{"compound": "HfTaS2Te2", "space_group": "No. 10", "method": "r2SCAN+rVV10", "density of states within about 0.2 eV of the Fermi level [states/eV per atom]": 0.442}
{"compound": "copper", "system": "(110) surface plane, t_film = 5.0 Å", "method": "DFT-LDA", "remark": "doubtful", "density of states within about 0.2 eV of the Fermi level [states/eV per atom]": 0.352}
{"compound": "Mo2C", "space_group": "Pbcn", "system": "(001) surface, 10.4 Å film", "method": "GGA-PBE", "density of states within about 0.2 eV of the Fermi level [states/eV per atom]": 0.724}
{"compound": "IrAl3", "space_group": "No. 12", "method": "DFT-LDA", "density of states within about 0.2 eV of the Fermi level [states/eV per atom]": 0.304, "mean Fermi velocity [10⁵ m/s]": 6.007}